First-principles data

non-crystalline In–Ga–Zn oxide with [In]:[Ga]:[Zn] = 2:1:1, In atom (bonded to 6 O; 3.62 Å from the defect) at interstitial H (charge +1; as a hydroxyl; nearest metals In at 2.6 Å, In at 2.8 Å, In at 2.8 Å, In at 3.0 Å and Ga at 3.1 Å) / HSE06 on r2SCAN geometries (remark: such values missed their lab check, which had only other elements; a learned potential made the glass) / quadrupole coupling C_Q of ¹¹⁵In: 92 MHz